{"formula": "K₂Sr(SeO₄)₂", "sg": "R-3m", "xc": "r²SCAN+rVV10", "theoretical band gap [eV]": 4.8}
{"formula": "LiGa₃As₂Te₂", "sg": "P-4m2", "xc": "DD-r²SCANH with spin-orbit coupling", "theoretical band gap [eV]": 1.4}
{"formula": "Cd5OS4", "sg": "I-4m2", "xc": "DD-RSH-CAM with spin-orbit coupling", "theoretical band gap [eV]": 2.3}
{"formula": "Sm₂OS₂", "sg": "P2₁/c", "xc": "HSE06", "remark": "4f levels left out", "theoretical band gap [eV]": 3.4}